CoSi2(111) (bare, Si-Co-Si termination), surface Si atom (bonded to 3 Co and 2 Si, and to Al of the adsorbate; level with the adsorbate-free surface's top heavy atom; one of 3 alike) beside reacted AlEt3 (split into C2H5Al (on Co and Si) and 2 × C2H5 (on Si)), surface coverage 0.91 nm⁻² by r2SCAN+rVV10 (remark: other products may be lower) -> shortest bond length Si-Co 2.19 Å, longest bond length Si-Co 2.27 Å, shortest bond length Si-Si 2.54 Å, longest bond length Si-Si 2.55 Å, bond length Si-Al (to the adsorbate) 2.54 Å